DFT results

Calculations on FeSr2BaO5 (Immm) (opposite spins on successive (001) layers) with WC (remark: doubtful) yield a net spin moment of 0.00 Bohr magnetons per atom.